{"formula": "hexagonal InN", "sg": "#186", "case": "1/6⟨20-23⟩ partial dislocation, b = 1/6⟨2-203⟩, line direction ⟨11-20⟩, stacking fault on (0001), lowest-energy core structure found, dislocation dipole array with core separation 15 Å", "xc": "DFT (r2SCAN)", "remark": "not checked against measurements; the cell has little or no gap, so it may not be converged", "smallest bond angle (at the In core) [degrees]": 81, "largest bond angle (at the In core) [degrees]": 133}